DFT results

- parallel bilayer of WS2 on MoS2 sliding from AbA BcB to AbA CaC stacking, bottom-up stacking notation, uppercase anions, strained into a commensurate 1×1 cell: rev-vdW-DF2 (remark: not checked against measurements; this method probably binds layers somewhat too strongly) interlayer binding energy per unit area in the AbA CaC configuration 22.41 meV Å⁻², energy barrier for sliding out of AbA CaC stacking 16.26 meV per unit cell, sliding barrier per area (initial stacking AbA CaC) 1.873 meV Å⁻², ΔE$_{slide}$ out of the AbA BcB stacking configuration 15.27 meV per unit cell
- 5-layer stack of BN in Ab Ca Bc Cb Bc stacking, registry given bottom first, anions in caps: optB86b-vdW (remark: not checked against measurements; this method probably binds layers somewhat too strongly) interlayer E$_{bind}$ (per interface) 25.46 meV Å⁻²
- a bilayer of GaSe-type Ga2SeTe (Se-Ga-Ga-Te from the bottom) on GaSe-type Ga2SeTe (Te-Ga-Ga-Se from the bottom) sliding from AbbA BaaB to AbbA CbbC stacking, sites lettered from the bottom, anions in capitals: LDA (remark: not checked against measurements; the LDA lacks long-range dispersion) interlayer binding energy (in AbbA CbbC stacking) 10.28 meV/Å²
- a bilayer of SnSSe (S-Sn-Se from the bottom) on ZrS2 sliding from AbC AbC to AbC BcA stacking, sites lettered from the bottom, anions in capitals, strained to a common lattice: optB86b-vdW (remark: not checked against measurements; sensitive to the choice of valence shells) interlayer binding energy (AbC AbC stacking) 21.04 meV Å⁻², sliding activation energy out of AbC AbC stacking 26.07 meV per unit cell, sliding barrier per area out of AbC AbC stacking 2.199 meV Å⁻², sliding barrier relative to AbC BcA stacking 6.34 meV per unit cell, ideal interlayer shear strength for sliding from AbC AbC stacking 431 MPa